{"compound": "ScRhNi₄", "space_group": "F4̄3m, no. 216", "system": "Ni-site Pt, 1/16 substitution", "method": "HSE06", "remark": "doubtful: the cells may be in different spin or electronic states, so their differences needn't come from the stated change", "density of states within about 0.4 eV of the Fermi level [states/eV per atom]": 0.401, "spin polarisation near the Fermi level [%]": -41.19, "net spin moment of the cell [μB]": 13.1, "largest spin moment on one atom [μB]": 1.059}
{"compound": "Ta4Se3S3", "space_group": "Pm", "method": "PBEsol", "bulk modulus [GPa]": 100}
{"compound": "Li₃Ag₂Cu", "space_group": "Amm2, no. 38", "method": "HISS", "volume [Å³ per atom]": 15.9}
{"compound": "ScPd₄Au₃", "space_group": "I4/mmm, no. 139", "method": "HISS", "density of states within about 0.2 eV of the Fermi level [states/eV per atom]": 0.237}
{"compound": "Hf3RhCo2Al3", "space_group": "P-62m", "system": "(10-10) surface, 5.9 Å film", "method": "PBEsol", "surface energy [J/m²]": 2.42}
{"compound": "HfPdAgAl", "space_group": "F4̄3m, no. 216", "method": "MS-PBEl", "calculated band gap [eV]": 0.00}
{"compound": "La₄Y₂O₉", "space_group": "Cm, no. 8", "system": "neutral O monovacancy (site 9 of 9), vs. pure elements, 30 atoms/cell", "method": "r2SCAN+D3(BJ)-ATM", "defect formation energy [eV]": 6.70}
{"compound": "rock-salt CrN", "space_group": "Fm-3m", "system": "(001) surface, 18.2 Å film", "method": "HSE03", "remark": "not the ground state", "net moment [μB per atom]": 1.49}